First-principles data

compound	symmetry	functional	bandgap calculated with the DD-RSH-CAM functional [eV]
Bi2In4S9	P21/m	DD-RSH-CAM	2.66